Calculations on an extra Ag atom in hydrogenated amorphous silicon carbide (SiC:H) with 42% H (charge +1, mean over cells) with r2SCAN (remark: the glass is a bond-switching model) yield a saddle-point net spin moment for migration of 0.0 Bohr magnetons, a distance between Ag and the closest neighboring atom in the activated state of migration of 2.05 Å and a strain energy of the amorphous host at the migration saddle point of 0.30 eV.

With HSE06 ΔSCF on r²SCAN geometries, we obtain for the Mg-Nb pair (Mg_Zr–Nb_Zr) in monoclinic ZrO₂ (P2₁/c) (charge -1, atom: Mg with 7 O at 2.08 to 2.48 Å, part of the defect) (remark: such values missed their lab check, which had only other elements; the frozen core may make Mg's shifts 10 to 20% too large) a Mg 2p core-level binding energy shift relative to substitutional Mg on the Zr site in charge state -2 of 0.31 eV.